ZrRhAs [Pnma], (010) surface plane, t<sub>film</sub> = 7.8 Å | MS-B86bl | E<sub>vac</sub> − E<sub>F</sub>: 4.0 eV
Al<sub>2</sub>CO [I-42d], (110) surface plane, t<sub>film</sub> = 9.4 Å | GAM | surface energy γ: 1.6 J m-2